LaPd<sub>4</sub>Bi<sub>4</sub> (I4/m); r2SCAN+rVV10; interband ε<sub>2</sub> at 0.5 eV 67; interband ε<sub>2</sub> at 0.75 eV 39; interband ε<sub>2</sub> at 1 eV 27; interband ε<sub>2</sub> at 1.25 eV 29; interband ε<sub>2</sub> at 1.5 eV 24; interband ε<sub>2</sub> at 2 eV 17
HfTiIrPd (F-43m); r²SCAN; theoretical E<sub>gap</sub> with SO coupling 0.00 eV
HfTiSi (P-62m); r²SCAN; magnitude of e²qQ/h at the Ti site 12.7 MHz; highest zero-field quadrupole resonance frequency of the Ti nuclei 2.51 MHz
Ba<sub>4</sub>As (Fdd2); r2SCAN+rVV10; Fermi-level DOS projected onto Ba 5d orbitals (per eV per Ba atom) 0.13; Fermi-level DOS projected onto As 4s orbitals (per eV per As atom) 0.005; Fermi-level DOS projected onto As 4p orbitals (per eV per As atom) 0.025
C<sub>13</sub>H<sub>10</sub>ClNO (P-1); r2SCAN+rVV10; theoretical dE_g^dir/d ln V 1.21 eV; incompressibility K 12.7 GPa
Ba2Pd6InGe (C2/m); r²SCAN; ρλ figure of merit along the worst transport axis 34.4 ×10⁻¹⁶ Ω m²
C<sub>22</sub>H<sub>26</sub>CdN<sub>8</sub>O<sub>6</sub> (P-1); r2SCAN + SOC; spin splitting of the valence band 0.00 meV; spin-splitting parameter α of the valence band 0.00 eV Å; CB spin splitting 0.00 meV; spin-splitting coefficient α<sub>CB</sub> 0.00 eV Å
Na<sub>3</sub>LiNiRuO<sub>6</sub> (C2); r2SCAN+U; nearest-neighbour bond length d(Ru–O) 1.93 Å; nearest-neighbour bond length d(Ni–O) 1.94 Å; nearest-neighbour bond length d(Li–O) 2.10 Å; nearest-neighbour bond length d(Na–O) 2.27 Å